| Compound | Symmetry | Case | Theory | Remark | Result |
|---|---|---|---|---|---|
| RbCrS2O8 | P-3 | P substituting for O (4-fold site), 1 in 24 | DFT-LDA | doubtful: the run may have ended in a false, metastable or unconverged electronic or spin state | total magnetization of the cell 8 μB |
| Co₃PdNi (001) | No. 63 | film thickness 4.0 Å | GGA-PBEsol | - | density of electronic states g(E) within roughly 0.2 eV on either side of the Fermi level 0.959 states/eV per atom; spin polarization near EF -65.74 %; maximum atom-resolved spin moment 1.913 μB |
| Zr3Pd2Zn | P4mm | Au substituting for Pd (13-fold site), 1 in 8 | HSE | - | density of electronic states g(E) within roughly 0.4 eV on either side of the Fermi level 0.582 states/eV per atom |
| CaMnSb₂ (100) | No. 129 | film thickness 8.6 Å | HSE | not the ground state | calculated Eg 0.00 eV |
| HfWSi₂C₄ | No. 156 | - | HISS | - | density of electronic states g(E) within roughly 0.4 eV on either side of the Fermi level 0.271 states/eV per atom |
| ordered YSc₀.₅In₀.₅N₂ | No. 12 | neutral Vac_Sc (site 1 of 2), 32-site supercell | HISS | - | calculated max. energy gap near EF 0.466 eV; calculated ε(lowest unoccupied) − ε(highest occupied) 0.000 eV; total magnetization of the cell 3 μB; maximum atom-resolved spin moment 0.511 μB |
| La₃P₂ | No. 166 | neutral Vac_La (3-fold site), 35-site supercell | vdW-DF2 | - | density of electronic states g(E) within roughly 0.4 eV on either side of the Fermi level 0.942 states/eV per atom |
| ThNAt | No. 129 | sheet, layer count 3 | optB86b-vdW | - | IP 5.67 eV |
| Ti₃RuPd₄ | No. 123 | neutral Vac_Ti (14-fold site), 32-site supercell | r²SCAN | - | average nearest-neighbor outward relaxation at the defect site -0.051 Å; largest atomic shift in the host crystal 0.254 Å |
| AgGaP₂S₆ | No. 5 | - | r²SCAN+D3(BJ) | - | strong-absorption onset (α = 10 μm⁻¹) 3.075 eV; reflectance at 589 nm 24.46 %; n(589 nm) 2.942; extinction coefficient κ (λ = 589 nm) 0.196; n(193 nm) 2.523; extinction coefficient κ (λ = 193 nm) 1.630 |
| Pd3Ni7 | C2/m | (100) surface, 19.1 Å film | GGA-PBEsol | - | surface energy per unit area 2.31 J/m^2 |
| InGa2Te3 | C2/m | sheet, 2 layers | vdW-DF-cx | - | IP 4.94 eV |
| CaRuBN (100) | No. 129 | film thickness 5.4 Å | v2-sregTM | - | work function 3.91 eV |
| PtCu₃ | No. 221 | W_Pt, sublattice concentration 1/8 | HSE | - | substitution energy E_sub 3.61 eV |
| Ni4AlGe | Pmc21 | In substituting for Al, 1 in 4 | WC | doubtful: it includes the strain energy of another functional's geometry | substitution energy E_sub 1.75 eV |
| ordered Sn₀.₅Ge₀.₅Te | No. 63 | - | vdW-DF | - | formation energy referenced to the I4/mmm phases of GeTe and SnTe 13.84 meV atom⁻¹ |
| MoPt₅ (10-10) | No. 189 | film thickness 12.4 Å | HSE | doubtful: it includes the strain energy of another functional's geometry | surface energy per unit area 2.08 J/m^2 |
| BaSrAgSbO₆ | No. 82 | - | HSE | doubtful: the cell and its end members may not have kept one structure | formation energy referenced to the I4/m phases of Ba₂AgSbO₆ and Sr₂AgSbO₆ 4.939 meV atom⁻¹ |
| Ta₆Mo (101) | No. 139 | film thickness 9.6 Å | r²SCAN+SOC | doubtful: it includes the strain energy of another functional's geometry | surface energy per unit area 2.94 J/m^2 |
| Nb2WSi3C6 | P3m1 | Sn substituting for C (site 1 of 6), 1 in 24 | r²SCAN+SOC | doubtful: it includes the strain energy of another functional's geometry | substitution energy E_sub 6.43 eV |
| Sr4Ti2MoRuO12 | I4/mmm | - | HSE | doubtful: the reference from which the result counts may be unsound | formation energy referenced to the P4/mmm phases of Sr₂TiRuO₆ and Sr₂TiMoO₆ -86.10 meV atom⁻¹ |
| TiTa | P4/mmm | (101) surface, 10.3 Å film | HSE | - | density of electronic states g(E) within roughly 0.2 eV on either side of the Fermi level 1.029 states/eV per atom |
| lead hafnate | No. 46 | neutral Vac_O (2-fold site), supercell size: 30 atoms, reference: pure elements | r²SCAN | - | E_f 5.51 eV |
| Ta₂Ni₃ (100) | No. 129 | film thickness 7.8 Å | HSE | doubtful: it includes the strain energy of another functional's geometry | surface energy per unit area 3.16 J/m^2 |
| Sc₄As₃Se | No. 221 | neutral Oᵢ, 32-site supercell | DFT-LDA | - | density of electronic states g(E) within roughly 0.4 eV on either side of the Fermi level 0.224 states/eV per atom |
| Ba₃Sr₃Ca (0001) | No. 176 | film thickness 6.9 Å | r²SCAN+SOC | - | work function 2.43 eV |
| orthorhombic TlO₄Cl (001) | No. 62 | film thickness 11.2 Å | HISS | doubtful: it includes the strain energy of another functional's geometry | surface energy per unit area 0.08 J/m^2 |
| V₇Co₆ | No. 166 | - | vdW-DF2 | - | density of electronic states g(E) within roughly 0.4 eV on either side of the Fermi level 1.216 states/eV per atom |
| TaPdZn₂ (110) | No. 123 | film thickness 8.1 Å | optB86b-vdW | - | density of electronic states g(E) within roughly 0.2 eV on either side of the Fermi level 0.644 states/eV per atom |
| ordered Ba₀.₅Sr₀.₅CuSi (11-20) | No. 164 | film thickness 6.1 Å | r²SCAN | - | average distance from each atom to its closest neighbor 2.602 Å; extent of the slab's atomic coordinates along the surface normal 4.460 Å; shortest interatomic distance 2.251 Å |
| Ge₂BiSb₃Te₈ | No. 8 | neutral Vac_Te (site 4 of 8), supercell size: 42 atoms, reference: pure elements | PET-OMAD-S (machine-learned potential) | doubtful: it includes the strain energy of another functional's geometry | E_f 1.65 eV |
| Al₇P₆As | No. 160 | neutral Vac_P (site 3 of 6), 56-site supercell | TASK | - | maximum atom-resolved spin moment 0.088 μB |